a Si dangling bond (backed by three O) near the interface of SiO2 on Si(110) (4.3 Å into the amorphous SiO2 from interface 2, total charge 0, reaction: Si-H + H′2 → Si-H′ + HH′) was studied in HSE06 (remark: one path at one site in one model; this method missed its lab check), where its energy of reaction (final minus initial state) equals -0.10 eV. an O vacancy near the interface of SiO2 on Si0.75Ge0.25(001) strained to Si (0.9 Å into the Si0.75Ge0.25 from interface 1, total charge 0, reaction: among the atoms of Si-Si + NH3, a step that breaks N-H and forms Si-H) was studied in RPBE (remark: one path at one site in one model; not checked against measurements), where its energy of reaction (final minus initial state) equals -0.07 eV. a near-interface Ga dangling bond with three N back-bonds at SiO2 on both polar faces of GaN (0.7 Å into the GaN from interface 1, the Ga face, (0001), of GaN against SiO2, total charge 0, reaction: Ga• + HCl → Ga-Cl + H) was studied in HISS (remark: one path at one site in one model; the released atom ends up bonded, not free; an end point may not be fully relaxed; the path dips below its start; not checked against measurements), where its energy of reaction (final minus initial state) equals 0.52 eV. Within RPBE, a Ge dangling bond (backed by two Si and one Ge) near the interface of SiO2 on relaxed Si0.25Ge0.75(001) (0.9 Å into the Si0.25Ge0.75 from interface 1, total charge 0, reaction: Ge-H + H2O → Ge-OH + H2) (remark: one path at one site in one model; an end point may not be fully relaxed; the reactants have a lower arrangement; the products have a lower arrangement; not checked against measurements) is found to have an energy of reaction (final minus initial state) of 0.83 eV. a Si dangling bond back-bonded to three C atoms near the interface of SiO2 on the polar faces of 4H-SiC (model 3) (0.6 Å into the 4H-SiC from interface 1, the Si face, (0001), of 4H-SiC against SiO2, total charge 0, reaction: Si• + H2O → Si-OH + H) was studied in r²SCAN (remark: one path at one site in one model; the released atom ends up bonded, not free; not checked against measurements), where its energy of reaction (final minus initial state) equals -2.39 eV.